Calculated properties

crystal & space group & system & theory & remark & result \\
\hline
Ir4Si3Te & P2_1/c, no. 14 & - & DFT-r2SCAN & - & G 43 GPa; elastic modulus (E) 105 GPa \\
spinel Y2CdSe4 & Fd-3m & - & r²SCAN+rVV10 & - & density 5.05 g/cm3; E_hull (compound itself excluded from the hull) 3 meV/atom; E_coh 4.74 eV per atom \\
strontium copper oxide SrCu2O4 & I4_1/amd, no. 141 & (105) slab, slab: large & the study of adsorption in HSE06 (starting from r²SCAN's structures) & - & HSE06 adsorption energy of OH 0.19 eV \\
IrTe2 & P-3m1 & - & DFT-PBEsol & - & ΔEf -0.26 eV per atom \\
barium silver carbide Ba5Ag6C32 & C2/m, no. 12 & - & r²SCAN+rVV10 & - & density 4.58 g/cm3; E_hull (compound itself excluded from the hull) 25 meV/atom; E_coh 6.54 eV per atom; electronic DOS g(EF) 0.19 per eV per atom \\
ordered In0.5Ga0.5I2 & Pnna, no. 52 & - & r²SCAN+rVV10 & - & ΔEf -0.56 eV per atom \\
vanadium silicide V7Si & I4/mmm, no. 139 & - & DFT-r2SCAN & - & net magnetic moment μ 0.00 μB/atom \\
strontium ruthenium oxide Sr4RuO6 & R-3c, no. 167 & - & DFT-HSE06 & - & calculated bandgap energy 1.94 eV \\
lanthanum copper oxide La3CuO6 & P2/m, no. 10 & (110) slab & r²SCAN+U+rVV10 & - & ionization potential 5.46 eV \\
palladium aluminum germanide Pd4Al3Ge & Im-3m, no. 229 & - & DFT-r2SCAN & - & V/N 14.4 Å³/atom \\
magnesium gallium telluride MgGa2Te4 & R-3m, no. 166 & - & r²SCAN+rVV10 & - & V/N 30.7 Å³/atom \\
Cs2SnTe3 & C2/m & - & DFT-r2SCAN & - & density 4.29 g/cm3; E_hull (compound itself excluded from the hull) -6 meV/atom; E_coh 2.79 eV per atom \\
SnTa2O6 & Pnma & - & DFT-HSE06 & - & calculated minimum vertical gap between the valence and conduction bands 3.57 eV \\
Cs8Ta7ReSi8S40 & P1, no. 1 & - & HSEsol & the magnetic order is undecided & max. atomic moment 0.97 μ_B; magnetic polarization J 0.01 T \\
Sc-Pd compound ScPd3 & P6_3/mmc, no. 194 & (0001) slab & DFT-r2SCAN & - & specific surface energy 1.57 J/m² \\
V2Ag6C & P-3m1 & (0001) surface, sites: 1 & RPA, on RPBE's structures & - & ΔE_O* (RPA) 2.08 eV \\
Cd2InO2(BO3) & Pbam & - & DFT-r2SCAN & - & bulk elastic modulus 145 GPa \\
Cd-Al compound CdAl & P-3m1, no. 164 & - & r²SCAN+rVV10 & - & bulk elastic modulus 67 GPa \\
breithauptite (nickel antimonide) & P6_3/mmc, no. 194 & elements: metals & DFT-PBEsol & another defect is cheaper & energy cost of the most favourable interchange of two atoms of different species 4.49 eV \\
Be3Se2S & Cmc2_1, no. 36 & - & DFT-HSE06 & - & calculated bandgap energy 4.22 eV \\
Pt-Ga-Al compound Pt2Ga2Al & P-3m1, no. 164 & - & DFT-r2SCAN & - & bulk elastic modulus 162 GPa \\
ordered Cs0.5Rb0.5BaHfTaO6 & Amm2, no. 38 & - & DFT-r2SCAN & - & net magnetic moment μ 0.00 μB/atom \\
Mg3Zr4N7 & I4/mmm & (001) surface & DFT-r2SCAN & - & WF 2.57 eV \\
LaBi2CuO4Br2 (001) & I-4m2, no. 119 & slab: large & the study of adsorption in HSE06+D4 (starting from r²SCAN's structures) & - & E_ads of H2O (HSE06+D4) -0.60 eV; E_ads of NH3 (HSE06+D4) -0.94 eV; E_ads(H2O) − E_ads(NH3) (HSE06+D4) 0.34 eV \\